Computed values

Within r2SCAN + T-matrix, an antimony dopant on a carbon site in 3C-SiC (charge state +1) (remark: not checked against measurements; the defect's scattering is probably a little low; a charged defect's resonance can depend on the cell's size) is found to have a lowest resonant phonon-scattering frequency (sharp or broad, from the scattering phase shifts) of 4.2 THz.